{"formula": "Na2InGaSe4", "sg": "I-4", "xc": "BEEF-vdW", "direction-averaged hole mass mh (harmonic mean) [m₀]": 0.534}
{"formula": "strontium vanadium oxide (SrV3O8)", "sg": "C2/m, monoclinic", "case": "(100) face, 4.3 Å film", "xc": "DFT-PBEsol", "maximum local spin moment [μB]": 0.379}
{"formula": "Pt2NiCu9", "sg": "P-3m1", "xc": "SevenNet-0 (machine-learned potential)", "remark": "without LO-TO splitting", "maximum zone-center phonon frequency (no LO-TO splitting) [cm-1]": 230}
{"formula": "Ta2SnO6", "sg": "C2/c", "case": "V substituting for Ta, 12.5% V", "xc": "r2SCANh", "calculated widest gap in the density of states around EF [eV]": 1.816, "calculated ε(lowest unoccupied) − ε(highest occupied) [eV]": 1.816}
{"formula": "PtAu2Zn intermetallic", "sg": "P4mm, tetragonal", "xc": "DFT-r2SCAN", "density of states N(E) averaged over approximately EF ± 0.4 eV [states/eV per atom]": 0.291}
{"formula": "LuAg4 intermetallic", "sg": "I4/m, tetragonal", "xc": "BEEF-vdW", "density of states N(E) averaged over approximately EF ± 0.2 eV [states/eV per atom]": 0.336}
{"formula": "Na6CrFeSi2C2O14", "sg": "Pm, monoclinic", "xc": "DFT-r2SCAN", "remark": "not the ground state", "transverse sound velocity vt of the polycrystalline aggregate [km s⁻¹]": 3.095, "Debye temperature derived from elastic moduli [K]": 458.6}
{"formula": "GaGeO3", "sg": "P-31m, trigonal", "xc": "DFT-r2SCAN", "cell length a [Å]": 4.968, "lattice constant c [Å]": 5.851}